1. amorphous InGaZnO4 generated with a cooling rate of 3 K/ps, In atom (with a share of the trapped electrons; neighbours O at 2.08, 2.26, 2.27 and 2.49 Å; nearest metal Ga at 2.61 Å; 1.78 Å from the defect) at an O vacancy (charge 0; the missing O was bonded to 1 In, 1 Ga and 1 Zn; nearest metals Ga at 1.5 Å, Zn at 1.8 Å, In at 1.8 Å, In at 3.4 Å and Zn at 3.4 Å): HSE06 on r²SCAN geometries (remark: such values missed their lab check, which had only other elements; a learned potential made the glass) ¹¹⁵In NMR quadrupolar coupling parameter C_Q -436 MHz, ηQ 0.66